Computed values

compound; space group; system; method; remark; result
amorphous InGaO_x (In/Ga = 2/1); -; "In atom (neighbours O at 2.07, 2.13, 2.19, 2.20 and 2.25 Å; H at 1.85 Å; nearest metal In at 3.13 Å; 1.85 Å from the defect) at interstitial H (charge -1; as H on metal; nearest metals In at 1.9 Å, Ga at 2.4 Å, In at 2.6 Å, Ga at 2.9 Å and In at 3.0 Å)"; r2SCAN ΔSCF; "not checked against measurements; a learned potential made the glass; usually not the lowest form at this charge; without the cell's charged background, about 0.2 eV higher per unit of positive charge"; XPS chemical shift ΔEb of the In 3d level relative to its mean in the defect-free film -0.68 eV
reaction AlCpI* → AlI* + (Cp)* on Al/Ir-terminated IrAl(110); -; -; RPBE//rev-vdW-DF2; this method puts whole depositions too far uphill; ΔrE for separately adsorbed species 0.03 eV
tetragonal P42/nmc HfO2 with Sc and Ta substituting 6.25% and 6.25% of the cations, respectively; -; fully relaxed, single Hf28Sc2Ta2O64 SQS; r2SCAN+rVV10; -; volume per cation 32.92 Å^3
appearance of F⁺ from gaseous TiF3Cl under electron impact (co-products: TiF2Cl + 2 e⁻); -; -; PBE0-D3(BJ)//ωB97X-D3(BJ); not checked against measurements; Eth (thermochemical, 0 K) 22.90 eV
gas-phase dissociative electron capture by [MgBr2]2 to give MgBr2 and the MgBr2⁻ anion; -; -; ωB97M-V//ωB97X-D3(BJ); not checked against measurements; Eth (thermochemical, 0 K) 0.54 eV
clean a-InGaZnO4 slab; -; "surface Ga atom (bonded to 4 O, and to Cl of the adsorbate; 1.8 Å below the adsorbate-free surface's top heavy atom) beside intact adsorbed SiHCl3, at a coverage of 0.86/nm²"; HSE06 ΔSCF on r2SCAN+rVV10 geometries; "its lab check passed, but had no case like this; one small patch, and a learned potential made the glass; partly dissociated, with a bond stretched by over 18%; at best metastable, as a reacted form is lower"; Ga 2p3/2 CLS relative to the substrate component 0.10 eV
an α-In2Se3-type monolayer of In2Se3; -; at -2% biaxial strain, in a form with sixfold metals and the middle anion moved along a lattice vector, on the polar form's lattice; PBEsol; not checked against measurements; ΔE relative to the polar phase -51.16 meV per 5-atom cell
a-InGaZnO (In:Ga:Zn = 2:1:3); -; "O vacancy holding one H (charge 0; as H on metal; the missing O was bonded to 1 In and 3 Zn; nearest metals Zn at 1.9 Å, Zn at 2.2 Å, In at 2.2 Å, Zn at 2.4 Å and Zn at 3.2 Å)"; LAK on r2SCAN geometries; "not checked against measurements; a learned potential made the glass; it may ionize in a larger cell; this form is never the stable one in HSE06"; "square root of the second central moment of the full EPR spectrum due to In, Ga and H hyperfine interactions 67.2 mT; standard deviation of the full EPR spectrum due to In, Ga and H hyperfine splittings excluding the largest-contributing nucleus 17.8 mT; spin participation number divided by the number of atoms in the cell (N ≈ 160) 0.048"
hexagonal lanthanum sesquioxide; P-3m1; O(i), charge -1, spin 1/2, about C2h symmetry, nucleus: La with 7 O at 2.27 to 2.80 Å, 4.89 Å from the atom with the most spin, mean of 4 alike; r2SCAN on HSE06 geometries; "this charge is never the stable one; the isotropic part lacks core polarization"; "isotropic hyperfine constant a_iso of ¹³⁹La 3.59 MHz; b(¹³⁹La) (A∥ = a_iso + 2b) 0.84 MHz"
the gas-phase dissociative electron attachment e⁻ + SbFCl → SbCl + F⁻; -; -; PBE0-D3(BJ)//ωB97X-D3(BJ); not checked against measurements; Eth (thermochemical, 0 K) 1.03 eV
an O vacancy holding one H in amorphous In-Ga-Zn oxide (In:Ga:Zn = 1:1:2); -; charge -1, with H bonded to Zn at 1.64 Å, Zn at 1.78 Å, and 2.44 Å from the nearest O; r2SCAN; "a learned potential made the glass; this method's wavenumbers just missed their lab check"; "highest-frequency H vibrational mode (harmonic) 1469 1/cm; Bader charge on H -0.44 e"
CH2-bridged OSG (SiCOH) with CH2 at 25% of the bridging sites (modeled as Si32C16O48H32); -; reaction Si-O + H2O → Si-OH + H-O of one molecule with one Si-O bond, at a typical Si–O–Si linkage of 144°, breaking bond 1.63 Å, target Si bonded to 4 O, leaving O to 2 Si; PBE0-D3(BJ) on r2SCAN+rVV10 geometries; "the same calculation in r2SCAN+rVV10 missed its lab check on reaction energies; the glass is a bond-switching model"; net reaction energy E_rxn (reference: molecule in vacuum and empty glass matrix, negative values favorable) 0.67 eV